Calculated properties

When ordered SnSe0.2S0.8 in Cmc2_1 (temperature: 600, bands: hse06, carriers: holes, doping: 19) is calculated with AMSET without the carriers' screening of phonons (r2SCAN's bands fitted to HSE06's, with spin-orbit coupling), the Seebeck coefficient with 10¹⁹ holes per cm³ at 600 K by AMSET is 342 μV/K, the peak power factor with holes at 600 K by AMSET is 7.4 μW/(cm K²), the peak power factor with holes at 600 K by AMSET along the best axis is 11.9 μW/(cm K²), the ratio of the best axis's peak power factor with holes at 600 K by AMSET to the worst axis's at that doping is 3.3 and the peak figure of merit with holes at 600 K for an assumed lattice is 0.37.

When a (100)-oriented Nb3W surface in Pmma is calculated with DFT-r2SCAN, the work function is 4.59 eV.

When InO6SbZn2 in R3 (temperature: 300, bands: hse06, carriers: electrons, doping: 19) is calculated with AMSET (r2SCAN's bands fitted to HSE06's, with spin-orbit coupling), the mobility of electrons at 300 K by AMSET is 182 cm²/(V s), the mobility of electrons at 300 K by AMSET along the second-best axis is 183 cm²/(V s), the share of polar phonons in the pure crystal's scattering of electrons at 300 K is 93 %, the rate at which polar phonons scatter electrons in the pure crystal at 300 K is 36.4 per ps, the mobility with 10¹⁹ electrons per cm³ at 300 K by AMSET is 168 cm²/(V s) and the conductivity with 10¹⁹ electrons per cm³ at 300 K by AMSET is 268 S/cm.

When Cs2O6SbV in Pnma (temperature: 900, bands: hse06, carriers: electrons, doping: 19) is calculated with AMSET without the carriers' screening of phonons (r2SCAN's bands fitted to HSE06's, with spin-orbit coupling), the mobility of electrons at 900 K by AMSET is 1 cm²/(V s), the mobility of electrons at 900 K by AMSET along the second-best axis is 0.0 cm²/(V s), the share of polar phonons in the pure crystal's scattering of electrons at 900 K is 93 %, the rate at which polar phonons scatter electrons in the pure crystal at 900 K is 1668.6 per ps, the mobility with 10¹⁹ electrons per cm³ at 900 K by AMSET is 1 cm²/(V s) and the conductivity with 10¹⁹ electrons per cm³ at 900 K by AMSET is 1 S/cm.

We ran r2SCAN+rVV10 on As2GaGe2LiSi5 in P1 and found that its volume is 21.1 Å³ per atom.

When ErTaO4 in P2/c is calculated with DFT-r2SCAN, the density is 9.53 g/cm³ and the energy above competing phases is -69 meV/atom.

When a (111)-oriented KTe4Y surface in P4/nbm is calculated with r2SCAN+rVV10, the surface energy is 0.49 J/m².

When 1T-SiTe2 is calculated with rev-vdW-DF2, the energy of formation is 0.06 eV per atom.

We ran DFT-r2SCAN on half-Heusler GeHfPt (temperature: 300) and found that its lattice thermal conductivity along c at 300 K by the Boltzmann equation in r2SCAN is 18.57 W/(m K) and its rise in the lattice thermal conductivity in r2SCAN at 300 K with one isotope of each element is 3.1 %.

When IPZn2 in Pna2_1 is calculated with r2SCAN+rVV10, the volume is 25.3 Å³ per atom.

When NiAs-type MgS is calculated with r2SCAN+rVV10, the shear modulus is 50 GPa and the Young's modulus is 125 GPa.

When Se2Si13 in P-4m2 is calculated with DFT-HSE06, the calculated band gap is 0.80 eV.

We ran r2SCAN+U on Cu3WO6 in Pa-3 and found that its bulk modulus is 134 GPa.

We ran DFT-HSE06 on CeHfO4 in P-4m2 and found that its net moment is 0.00 μB per atom.

We ran r2SCAN+rVV10 on Ag7Cd3Ga9Te20 in R3 and found that its bulk modulus is 28 GPa.

We ran DFT-r2SCAN on Al17Ga3Mo2NbTc in P312 and found that its bulk modulus is 129 GPa.